Formula & Case & Functional & Remark & Mean reaction energy (from zero up to this coverage) [eV] \\
\hline
Si(100)-(2×1), with one Br on each dimer atom, after replacing 6.8 Br per nm² by F & reaction Br(surface) + HF(g) → F(surface) + HBr(g), 1.18 nm² cell & (RPA+rSE)@PBEsol//r2SCAN+rVV10 & r2SCAN+rVV10 missed its lab check on metals & -0.19 \\
initially bare Rh(111), after adsorbing 5.4 O per nm² & reaction O(g) → O(surface), 0.75 nm² cell & r2SCAN+rVV10 & this method missed its lab check; r2SCAN+rVV10's magnetism here may be an artefact & -4.99 \\
4H polytype SiC(11-20), adsorbed F coverage 18.6 nm⁻² on the initially clean surface & reaction HF(g) → F(surface) + 1/2 H2(g), lateral cell area of 1.07 nm² & rev-vdW-DF2//r2SCAN+rVV10 & r2SCAN+rVV10 missed its lab check on metals; a rebuilt layer, which a real surface needn't reach & -1.30 \\
Ge(100)-(2×1), with one H on each dimer atom, after replacing 4.7 H per nm² by F & reaction H(surface) + 1/2 F2(g) → F(surface) + 1/2 H2(g), 1.28 nm² cell & HSE06//r2SCAN+rVV10 & r2SCAN+rVV10 missed its lab check on metals & -3.03 \\
α-quartz SiO2(10-10) with 7.6 vicinal silanols per nm², after replacing 7.6 OH per nm² by Cl & reaction OH(surface) + 1/2 Cl2(g) → Cl(surface) + 1/2 O2(g) + 1/2 H2(g), lateral cell area of 1.31 nm² & r2SCAN+rVV10 & not checked against measurements & 1.94 \\
bare Ru(10-10) following chlorine adsorption, 1.1 × 10¹⁴ cm⁻² Cl added & reaction 1/2 Cl2(g) → Cl(surface), lateral cell area of 0.92 nm² & r2SCAN+rVV10 & this method missed its lab check; its electronic state is in doubt; r2SCAN+rVV10's magnetism here may be an artefact & -2.81 \\